First-principles data

## gallium mononitride, Be substituting for Ga neighboring a Ga monovacancy, charge -1, spin 3/2, about C1 symmetry, nucleus: Ga with 4 N at 1.93 to 1.95 Å, 3.93 Å from the atom with the most spin
r²SCAN on HSE06 geometries results
remark: the sign means little, as η is near 1
⁶⁹Ga quadrupole coupling constant: -8.83 MHz